With DD-r²SCANH, we obtain for Mg2ZrO4 in I41/amd, #141 a theoretical largest energy gap near the Fermi level of 7.668 eV and a theoretical HOMO-LUMO gap of 7.668 eV.
With GGA-PBEsol, we obtain for B substituting for C in KC in I41/acd (1 in 16) (remark: doubtful) a theoretical largest energy gap near the Fermi level of 2.045 eV.
With rev-vdW-DF2, we obtain for a neutral S antisite on the Se site (site 3 of 3) in ordered Hf0.5Zr0.5S1.25Se0.75 in Pm, #6 (supercell size: 24 atoms) a theoretical largest energy gap near the Fermi level of 0.471 eV and a theoretical HOMO-LUMO gap of 0.471 eV.
When undoped MgGeP2 (sphalerite, F-43m) is measured, the band gap is 2.0 eV. Calculations on an In-on-Ge substitution in MgGeP2 in I-42d, #122 (1 in every 10 substituted) with HSE yield a theoretical largest energy gap near the Fermi level of 2.122 eV and a theoretical HOMO-LUMO gap of 0.000 eV.